Simulation summary

Q: What does rigid-ion Morse (force field) give for strontium zinc oxide (SrZnO₂) (Cmcm, orthorhombic) (remark: doubtful: the cell is unstable against strain in DFT)?
A: The shear modulus (Hill average) is 30.76 GPa, the Young's modulus (Hill average) is 83.50 GPa, the Poisson's ratio (Hill average) is 0.357, the longitudinal speed of sound in a polycrystal is 5.015 km/s, the transverse speed of sound in a polycrystal is 2.364 km/s and the elastic Debye temperature is 329.0 K.

Q: What does r²SCAN give for Al₅P₂As₂Sb (Imm2, orthorhombic)?
A: The shear modulus (Hill average) is 44.27 GPa, the Young's modulus (Hill average) is 111.4 GPa, the Poisson's ratio (Hill average) is 0.258, the Vickers hardness (empirical estimate) is 6.684 GPa and the longitudinal speed of sound in a polycrystal is 6.343 km/s.

Q: What does GGA-PBEsol give for In₄PAs₂Sb (P-4m2, tetragonal)?
A: The shear modulus (Hill average) is 24.73 GPa, the Young's modulus (Hill average) is 64.37 GPa, the elastic constant C11 is 91.16 GPa, the elastic constant C12 is 28.16 GPa, the elastic constant C13 is 42.89 GPa and the elastic constant C33 is 75.52 GPa.

Q: What does MACE-MPA-0 (machine-learned potential) give for Cd₃ZnSb₄P₄ (P1, triclinic)?
A: The shear modulus (Hill average) is 12.02 GPa, the Young's modulus (Hill average) is 31.99 GPa, the highest zone-centre vibration of the computed cell is 347.8 cm⁻¹, the energy of mixing from CdSbP and ZnSbP in the C2 structure is 0.370 meV/atom, the Poisson's ratio (Hill average) is 0.331 and the longitudinal speed of sound in a polycrystal is 3.011 km/s.